[HSE06 with spin–orbit coupling] chalcopyrite ZnSnP2 (I-42d, no. 122), free holes: peak relaxation-time-normalized power factor at 300 K = 14 ×10¹⁰ W/(m K² s), peak relaxation-time-normalized power factor at 600 K = 42 ×10¹⁰ W/(m K² s), peak relaxation-time-normalized power factor at 900 K = 74 ×10¹⁰ W/(m K² s)